DFT results

Crystal & Symmetry & Functional & Mean atomic volume [Å³/atom] \\
\hline
CGeNbZr & P-3m1, trigonal & PET-OMat-S (machine-learned potential) & 16 \\
RuSc6Se2 & P-62m, hexagonal & DFT-r2SCAN & 20 \\
Rh4RuV & P2/m, monoclinic & MACE-MPA-0 (machine-learned potential) & 14 \\
BaZnSn2 & Cmcm & DFT-PBEsol & 28 \\